Simulation summary

[rev-vdW-DF2] BF/Rh(211): d(B_ads–Rh_surf), shortest = 2.19 Å, B–F bond length in the adsorbate = 1.34 Å